Computed values

With r²SCAN+SOC, we obtain for NaLaRuH6 (space group F-43m) a formation energy per atom of -0.60 eV atom⁻¹. Calculations on ordered Cd0.6Zn0.4Se0.4Te0.6 (space group Imm2, #44) with rev-vdW-DF2 (remark: doubtful: it includes the strain energy of another functional's geometry) yield a formation energy per atom of -0.46 eV atom⁻¹. Calculations on MoZrCrRu (space group P4mm, #99) with OFR2 yield a formation energy per atom of -0.06 eV atom⁻¹. With DFT-r2SCAN, we obtain for MoAlSi (space group P3212) a formation energy per atom of -0.41 eV atom⁻¹. Calculations on TiNi6P4 (space group P-6m2) with rVV10 yield a formation energy per atom of -0.49 eV atom⁻¹. Calculations on Ba4SbCl5 (space group Immm, #71) with DFT-r2SCAN yield a formation energy per atom of -2.50 eV atom⁻¹. With DFT-HSE06, we obtain for V3Cr (space group P4/mmm, #123) a formation energy per atom of 0.21 eV atom⁻¹. Calculations on IrPtAl2 (space group P4/mmm) with optPBE-vdW yield a formation energy per atom of -0.92 eV atom⁻¹. With mBEEF, we obtain for Hg2Be3S4Se (space group R3m, #160) (remark: doubtful: it includes the strain energy of another functional's geometry) a formation energy per atom of -0.57 eV atom⁻¹. With MACE-MPA-0 (machine-learned potential), we obtain for ScTiFeRe3 (space group R3m, #160) a formation energy per atom of -0.22 eV atom⁻¹. With DFT-PBEsol, we obtain for ScAlTa2O8 (space group P2/m, #10) a formation energy per atom of -3.10 eV atom⁻¹. With MACE-MPA-0 (machine-learned potential), we obtain for ordered Co2Ga0.5Al0.5Sn (space group Pmmm, #47) a formation energy per atom of -0.12 eV atom⁻¹. With DFT-PBEsol, we obtain for Ag2Cu3 (space group C2/m, #12) a formation energy per atom of 0.10 eV atom⁻¹. Calculations on Sr2AlNbO6 (space group P4/mmm) with optB86b-vdW (remark: doubtful: it includes the strain energy of another functional's geometry) yield a formation energy per atom of -3.24 eV atom⁻¹. With SCAN+rVV10, we obtain for MgZnSe2 (space group Pmn21) a formation energy per atom of -1.01 eV atom⁻¹. Calculations on InGa2Al3As6 (space group Pmm2, #25) with MS-PBEl yield a formation energy per atom of -0.42 eV atom⁻¹. Calculations on ZnTl2SiP4 (space group I-42m, #121) with DFT-HSE06 yield a formation energy per atom of -0.08 eV atom⁻¹. With rVV10, we obtain for CaZnSi (space group Imma) (remark: doubtful: it includes the strain energy of another functional's geometry) a formation energy per atom of -0.26 eV atom⁻¹. Calculations on Ag4Br3Cl (space group Amm2) with DFT-PBEsol yield a formation energy per atom of -0.36 eV atom⁻¹. With DFT-PBEsol, we obtain for ordered ZnS0.6Se0.4 (space group I-4m2, #119) a formation energy per atom of -0.76 eV atom⁻¹. With DFT-PBEsol, we obtain for V4CP2N (space group P-3m1, #164) a formation energy per atom of -0.92 eV atom⁻¹. Calculations on SrLaRh2N2 (space group P-4m2) with DFT-r2SCAN yield a formation energy per atom of -0.85 eV atom⁻¹. With BEEF-vdW, we obtain for Hf3Ti3Mo2Ga4 (space group C2/m) a formation energy per atom of -0.38 eV atom⁻¹. Calculations on Na2TiF6 (space group P-62m) with DFT-r2SCAN yield a formation energy per atom of -3.29 eV atom⁻¹.